First-principles data

Ba2SrTe3 (space group P-3m1) | r2SCAN meta-GGA | volume per atom 41.9 Å^3/atom
Hf2ZrPt3Ni3Zn3 (space group Imm2) | SG4 | volume per atom 14.9 Å^3/atom
Lu2TeH4 (space group R-3m) | HSE06 hybrid DFT | volume per atom 12.9 Å^3/atom
indium dibromide (InBr2) (space group C2/m) | DFT-LDA | volume per atom 32.6 Å^3/atom
AsTeCl (space group P63mc) | r2SCAN+D3(BJ) | volume per atom 26.7 Å^3/atom
NbPd2Al (space group P4/mmm), at 8 GPa | MACE-MPA-0 (machine-learned potential) | volume per atom 14.6 Å^3/atom
Y2Pt6B (space group Fm-3m) | vdW-DF2 | volume per atom 18.2 Å^3/atom
Sn4GeS5 (space group R-3m) | MACE-MPA-0 (machine-learned potential) | volume per atom 24.1 Å^3/atom
CdZnO2 (space group P63/mmc) | GGA-PBEsol | volume per atom 15.2 Å^3/atom
MgAgAlTe3 (space group Cm) | vdW-DF | volume per atom 34.0 Å^3/atom
HfTi3Ga4Sb4 (space group I4mm) | GGA-PBEsol | volume per atom 19.2 Å^3/atom
Ba4Ga4Al3Si (space group I-42m) | MACE-MPA-0 (machine-learned potential) | volume per atom 28.2 Å^3/atom